Computed values

LuTiB4 (Immm) by MACE-MPA-0 (machine-learned potential) => Hill-averaged shear modulus G$_{H}$ 228.8 GPa, E$_{VRH}$ 522.1 GPa, highest Gamma-point phonon wavenumber of the calculated cell 799.9 cm⁻¹, ΔE$_{mix}$ vs. P6/mmm LuB$_{2}$ and P6/mmm TiB$_{2}$ 84.07 meV atom⁻¹, Poisson's ratio (Hill) 0.141, longitudinal sound velocity v$_{l}$ (polycrystalline) 8.575 km/s
tin aluminum oxide (SnAl$_{2}$O$_{4}$) (Ama2) by SevenNet-0+D3(BJ) (machine-learned potential) => Hill-averaged shear modulus G$_{H}$ 31.99 GPa, E$_{VRH}$ 81.51 GPa, highest Gamma-point phonon wavenumber of the calculated cell 871.2 cm⁻¹, Poisson's ratio (Hill) 0.274, longitudinal sound velocity v$_{l}$ (polycrystalline) 5.089 km/s, polycrystalline shear wave velocity 2.839 km/s
Zn2HfGeO6 (R3) by MACE-MPA-0 (machine-learned potential) => Hill-averaged shear modulus G$_{H}$ 85.59 GPa, E$_{VRH}$ 218.9 GPa, highest Gamma-point phonon wavenumber of the calculated cell 708.8 cm⁻¹, Poisson's ratio (Hill) 0.279, longitudinal sound velocity v$_{l}$ (polycrystalline) 6.191 km/s, polycrystalline shear wave velocity 3.430 km/s
hexagonal diamond Si (P63/mmc) by GFN1-xTB (tight binding) => Hill-averaged shear modulus G$_{H}$ 44.74 GPa, E$_{VRH}$ 113.8 GPa, elastic stiffness constant C$_{11}$ 150.6 GPa, elastic stiffness constant C$_{12}$ 53.54 GPa, elastic stiffness constant C$_{13}$ 41.95 GPa, elastic stiffness constant C$_{33}$ 171.0 GPa [expt.: Si (Fd-3m): shear modulus 66.2 GPa, Young's modulus 162 GPa]
TiTaRu2 (P4/mmm) by PET-MAD-S 1.6 (machine-learned potential) => Hill-averaged shear modulus G$_{H}$ 76.99 GPa, E$_{VRH}$ 199.3 GPa, elastic stiffness constant C$_{11}$ 252.2 GPa, elastic stiffness constant C$_{12}$ 110.3 GPa, elastic stiffness constant C$_{13}$ 121.0 GPa, elastic stiffness constant C$_{33}$ 242.1 GPa
MnRe3Ni8In4 (Pm-3m) by SevenNet-l3i5 (machine-learned potential) => Hill-averaged shear modulus G$_{H}$ 32.41 GPa, E$_{VRH}$ 90.76 GPa, highest Gamma-point phonon wavenumber of the calculated cell 246.5 cm⁻¹, Poisson's ratio (Hill) 0.400, longitudinal sound velocity v$_{l}$ (polycrystalline) 4.146 km/s, polycrystalline shear wave velocity 1.692 km/s
tungsten molybdenum carbide (WMoC) (R3m) by PET-OMat-S (machine-learned potential) => Hill-averaged shear modulus G$_{H}$ 108.5 GPa, E$_{VRH}$ 288.4 GPa, elastic stiffness constant C$_{11}$ 434.6 GPa, elastic stiffness constant C$_{12}$ 165.9 GPa, elastic stiffness constant C$_{13}$ 216.9 GPa, elastic stiffness constant C$_{33}$ 480.6 GPa
titanium tantalum vanadium silicide (Ti$_{2}$TaVSi$_{8}$) (C222) by SevenNet-l3i5 (machine-learned potential) => Hill-averaged shear modulus G$_{H}$ 68.19 GPa, E$_{VRH}$ 178.8 GPa, highest Gamma-point phonon wavenumber of the calculated cell 424.9 cm⁻¹, ΔE$_{mix}$ vs. F222 TiVSi$_{4}$ and F222 TiTaSi$_{4}$ -1.175 meV atom⁻¹
calcium tin tantalum oxide (Ca$_{3}$SnTa$_{4}$O$_{14}$) (R-3m) by SevenNet-0 (machine-learned potential) => Hill-averaged shear modulus G$_{H}$ 85.62 GPa, E$_{VRH}$ 215.8 GPa, highest Gamma-point phonon wavenumber of the calculated cell 836.2 cm⁻¹, Poisson's ratio (Hill) 0.260, longitudinal sound velocity v$_{l}$ (polycrystalline) 6.310 km/s, polycrystalline shear wave velocity 3.591 km/s
Mo2ZrTi2N5 (C2/m) by PET-OMAD-S (machine-learned potential) => Hill-averaged shear modulus G$_{H}$ 79.50 GPa, E$_{VRH}$ 217.5 GPa, highest Gamma-point phonon wavenumber of the calculated cell 660.8 cm⁻¹, Poisson's ratio (Hill) 0.368, longitudinal sound velocity v$_{l}$ (polycrystalline) 7.185 km/s, polycrystalline shear wave velocity 3.281 km/s
zinc-blende GaP (F-43m) by GGA-PBE => Hill-averaged shear modulus G$_{H}$ 52.01 GPa, E$_{VRH}$ 127.6 GPa, elastic stiffness constant C$_{11}$ 128.0 GPa, elastic stiffness constant C$_{12}$ 52.80 GPa, elastic stiffness constant C$_{44}$ 64.63 GPa, Poisson's ratio (Hill) 0.227 [expt.: shear modulus 56.5 GPa, Young's modulus 140 GPa, C11 141.2 GPa (single crystal, 300 K), C12 62.03 GPa (zinc blende, 300 K), C44 71.43 GPa, Poisson's ratio 0.31 (single crystal)]
manganese iron gallium arsenide (MnFeGaAs) (P2$_{1}$) by SevenNet-0 (machine-learned potential) => Hill-averaged shear modulus G$_{H}$ 38.58 GPa, E$_{VRH}$ 102.5 GPa
Zn$_{4}$ZrP$_{2}$As$_{2}$ (P4/mmm) by SevenNet-0 (machine-learned potential) => Hill-averaged shear modulus G$_{H}$ 20.52 GPa, E$_{VRH}$ 56.40 GPa, elastic stiffness constant C$_{11}$ 116.8 GPa, elastic stiffness constant C$_{12}$ 47.83 GPa, elastic stiffness constant C$_{13}$ 53.65 GPa, elastic stiffness constant C$_{33}$ 132.9 GPa
Sn$_{2}$GeSiO$_{8}$ (Pmmm) by rigid-ion Morse (force field) => Hill-averaged shear modulus G$_{H}$ 122.3 GPa, E$_{VRH}$ 316.1 GPa, highest Gamma-point phonon wavenumber of the calculated cell 937.1 cm⁻¹, Poisson's ratio (Hill) 0.292, longitudinal sound velocity v$_{l}$ (polycrystalline) 8.183 km/s, polycrystalline shear wave velocity 4.432 km/s
PdPtSbBi (P3m1) by MACE-MPA-0 (machine-learned potential) => Hill-averaged shear modulus G$_{H}$ 26.53 GPa, E$_{VRH}$ 73.27 GPa, elastic stiffness constant C$_{11}$ 136.5 GPa, elastic stiffness constant C$_{12}$ 92.40 GPa, elastic stiffness constant C$_{13}$ 75.38 GPa, elastic stiffness constant C$_{33}$ 163.4 GPa
rock-salt CaSe by PET-MAD-S 1.6+D3(BJ) (machine-learned potential) => Hill-averaged shear modulus G$_{H}$ 35.68 GPa, E$_{VRH}$ 87.10 GPa, elastic stiffness constant C$_{11}$ 119.7 GPa, elastic stiffness constant C$_{12}$ 18.08 GPa, elastic stiffness constant C$_{44}$ 28.07 GPa, Poisson's ratio (Hill) 0.221